LiScF4 (space group R-3m)
functional: SevenNet-l3i5 (machine-learned potential)
G_VRH: 29.08 GPa
Young's modulus (Voigt–Reuss–Hill average): 75.39 GPa
elastic stiffness coefficient c11: 138.5 GPa
elastic stiffness coefficient c12: 51.00 GPa
elastic stiffness coefficient c13: 32.73 GPa
elastic stiffness coefficient c33: 76.19 GPa

TiSiO₄ (space group Pmn2₁)
functional: rigid-ion Morse (force field)
remark: without LO-TO splitting
highest phonon wavenumber at q = 0 (without LO–TO splitting): 956 cm^-1

La₂Pb (space group P6₃/mmc)
functional: r²SCAN
E_form: -0.61 eV atom⁻¹

Sn3N4 (space group I-43d)
functional: r²SCAN
G_VRH: 48.54 GPa
Young's modulus (Voigt–Reuss–Hill average): 123.8 GPa
elastic stiffness coefficient c11: 120.8 GPa
elastic stiffness coefficient c12: 77.50 GPa
elastic stiffness coefficient c44: 82.65 GPa
experimental value: Sn3N4 (γ, spinel, Fd-3m): shear modulus = 64 GPa (nanoindentation)